DFT results

the gas-phase ion-pair formation e⁻ + C2H3 → C2H2⁺ + H⁻ + e⁻, parent molecule: vinyl radical by ωB97M-V//ωB97X-D3(BJ) (remark: not checked against measurements) => thermodynamic threshold energy at 0 K 11.93 eV
the gas-phase ion-pair formation e⁻ + disilazane → SiH3NHSiH2⁺ + H⁻ + e⁻ by CCSD(T)//ωB97X-D3(BJ) (remark: not checked against measurements) => thermodynamic threshold energy at 0 K 9.74 eV
gas-phase dissociative ionization e⁻ + MoCpMe(CO) → MoMe(CO)⁺ + Cp + 2 e⁻ by B2GP-PLYP-D3(BJ)//ωB97X-D3(BJ) (remark: not checked against measurements; a ground state's spin is unsure) => thermodynamic threshold energy at 0 K 11.03 eV
the gas-phase dissociative ionization e⁻ + AlCl(NCO) → AlCl⁺ + NCO + 2 e⁻ by ωB97M-V//ωB97X-D3(BJ) (remark: not checked against measurements) => thermodynamic threshold energy at 0 K 12.23 eV
gas-phase electron-impact reaction e + Co(SiCl3)(CO) → Co(SiCl3)⁺ + CO + 2e with rearrangement of the cation by PBE0-D3(BJ)//ωB97X-D3(BJ) (remark: not checked against measurements; a ground state's spin is unsure) => thermodynamic threshold energy at 0 K 9.37 eV
gas-phase dissociative electron attachment e⁻ + ZrCp(OH) → Zr(OH) + Cp⁻ by PBE0-D3(BJ)//ωB97X-D3(BJ) (remark: not checked against measurements) => thermodynamic threshold energy at 0 K 3.01 eV
electron-impact cracking of WCl5(OH) gas to WCl4(OH)⁺ + Cl + 2e⁻ by r2SCAN-D4//ωB97X-D3(BJ) (remark: not checked against measurements) => thermodynamic threshold energy at 0 K 10.55 eV
gas-phase dissociative ionization e⁻ + AlCl3(thf) → AlCl2(thf)⁺ + Cl + 2 e⁻, thf: tetrahydrofuran by PBE0-D3(BJ)//ωB97X-D3(BJ) (remark: not checked against measurements) => thermodynamic threshold energy at 0 K 10.96 eV
dissociative electron capture by gaseous C2F3I to give C2F3 + I⁻, parent molecule: trifluoroiodoethylene by B2GP-PLYP-D3(BJ)//ωB97X-D3(BJ) (remark: not checked against measurements) => thermodynamic threshold energy at 0 K -0.04 eV
gas-phase dissociative ionization e⁻ + Rh(hfac)(C2H4) → Rh(C2H4)⁺ + hfac + 2 e⁻, hfac: hexafluoroacetylacetonato by B2GP-PLYP-D3(BJ)//ωB97X-D3(BJ) (remark: not checked against measurements) => thermodynamic threshold energy at 0 K 11.12 eV
the gas-phase dissociative electron attachment e⁻ + GeH3(NEtMe) → GeH2(NEtMe) + H⁻ by B2GP-PLYP-D3(BJ)//ωB97X-D3(BJ) (remark: not checked against measurements) => thermodynamic threshold energy at 0 K 2.77 eV
gas-phase electron-impact dissociative ionization CH2I2 + e⁻ → I⁺ + CH2I + 2e⁻ by ωB97M-V//ωB97X-D3(BJ) => thermodynamic threshold energy at 0 K 12.41 eV
gas-phase dissociative ionization e⁻ + SnH(OMe)2 → SnH(OMe)⁺ + OCH3 + 2 e⁻ by PBE0-D3(BJ)//ωB97X-D3(BJ) (remark: not checked against measurements) => thermodynamic threshold energy at 0 K 10.15 eV
the gas-phase dissociative electron attachment e⁻ + SnHCl2 → SnHCl + Cl⁻ by B2GP-PLYP-D3(BJ)//ωB97X-D3(BJ) (remark: not checked against measurements) => thermodynamic threshold energy at 0 K -1.13 eV
gas-phase ion-pair formation e⁻ + GeH3(OMe) → GeH3⁻ + OCH3⁺ (rearranged) + e⁻ by PBE0-D3(BJ)//ωB97X-D3(BJ) (remark: not checked against measurements) => thermodynamic threshold energy at 0 K 9.28 eV
F-loss channel forming SiF(NiPr2)⁻ in DEA to gaseous SiF2(NiPr2) by B2GP-PLYP-D3(BJ)//ωB97X-D3(BJ) (remark: not checked against measurements) => thermodynamic threshold energy at 0 K 4.80 eV
dissociative ionization of gaseous ZnCl(OCH2CF3) by electron impact to give ZnCl, rearranged OCH2CF3⁺ and 2 outgoing electrons by PBE0-D3(BJ)//ωB97X-D3(BJ) (remark: not checked against measurements) => thermodynamic threshold energy at 0 K 11.46 eV
gas-phase ion-pair formation e⁻ + Ag(MeCp) → Ag⁺ + MeCp⁻ + e⁻ by ωB97M-V//ωB97X-D3(BJ) (remark: not checked against measurements; far from the other functionals) => thermodynamic threshold energy at 0 K 7.09 eV
gas-phase electron-impact dissociative ionization TeOCl + e⁻ → O⁺ + TeCl + 2e⁻ by B2GP-PLYP-D3(BJ)//ωB97X-D3(BJ) (remark: not checked against measurements) => thermodynamic threshold energy at 0 K 17.19 eV
the gas-phase dissociative electron attachment e⁻ + SiF(OMe)3 → Si(OMe)3 + F⁻ by r2SCAN-D4//ωB97X-D3(BJ) (remark: not checked against measurements) => thermodynamic threshold energy at 0 K 3.59 eV
gas-phase DEA pathway of SnF4(C2H4) with SnF4⁻ as the ionic fragment and C2H4 as the neutral fragment by r2SCAN-D4//ωB97X-D3(BJ) (remark: not checked against measurements) => thermodynamic threshold energy at 0 K -2.13 eV
the gas-phase dissociative electron attachment e⁻ + SiCpCl → SiCp + Cl⁻ by CCSD(T)//ωB97X-D3(BJ) (remark: not checked against measurements) => thermodynamic threshold energy at 0 K 0.96 eV
gas-phase dissociative ionization e⁻ + nBuNH2 → CH3CH2CH2CH2NH + H⁺ + 2 e⁻, parent molecule: butylamine by CCSD(T)//ωB97X-D3(BJ) => thermodynamic threshold energy at 0 K 17.81 eV
the gas-phase ion-pair formation e⁻ + AlCl2(OSiMe3) → AlCl2⁻ + OSiMe3⁺ (rearranged) + e⁻ by r2SCAN-D4//ωB97X-D3(BJ) (remark: not checked against measurements) => thermodynamic threshold energy at 0 K 9.49 eV